Calculated properties

compound & space group & system & method & local magnetic moment on Cr in the transition state [μB] \\
\hline
Ni$_{3}$Si (trinickel silicide) & Pm-3m & interstitial Cr diffusion & optB86b-vdW on r2SCAN geometries & 0.8 \\
V$_{2}$AlC (vanadium aluminium carbide) & P6$_{3}$/mmc & interstitial Cr diffusion & RPBE on r2SCAN geometries & 0.52 \\
Nb$_{2}$N (niobium subnitride) & P-31m & Cr diffusion by exchange with a vacancy, on Nb's site, paired with a vacancy of Nb & optB86b-vdW on r2SCAN geometries & 0 \\